Q: What does r²SCAN give for the coincidence interface of Rh(111) with Ti(0001) (matched at 16:13 surface cells, rotated by 13.9°, Ti strained by 1.6% and 1.6%) (remark: an idealized interface)?
A: The minimum Rh-Ti separation across the interface is 2.28 Å.